* KNaLiSb [R3m]: HSEsol computed band gap 0.7 eV
* ordered AuAlSe₀.₅S₁.₅ [C2]: HISS computed band gap 2.9 eV
* barium cobalt iridium arsenide (BaCoIrAs₂) [F222]: HSE06 computed band gap 0.0 eV
* NaLiAg₂HfS₄ [P4̄2m], +1% biaxial strain parallel to (001): HSE06 computed band gap 2.8 eV
* ordered Cs₀.₅Rb₀.₅VN₂ [F4̄3m], ε_[110] = -1%, uniaxial: HSE06 computed band gap 1.3 eV
* Mo-Ni compound MoNi₅ [P6̄2m]: BEEF-vdW computed band gap 0.0 eV
* HgCd4S2Se3 [R3m]: r²SCAN computed band gap 0.6 eV
* lead cadmium tin telluride (Pb₂CdSnTe₄) [R3m]: r²SCAN computed band gap 0.4 eV